fluorinated wurtzite ZnO(10-10), with 11.9 F per nm², surface Zn atom (bonded to 2 O and F, and to I of the adsorbate; 1.1 Å below the adsorbate-free surface's top heavy atom) beside reacted SiH2I2 (split into FH2ISi (with F from the slab, with no bond to the surface) and I (on Zn)), coverage 0.75 per nm² by PBEsol ΔSCF on r2SCAN+rVV10 geometries (remark: its lab check passed, but had no case like this; the surface is metastable, as it has a lower form; other products may be lower) => EB(Zn 2p3/2) − EB(substrate Zn 2p3/2) 0.26 eV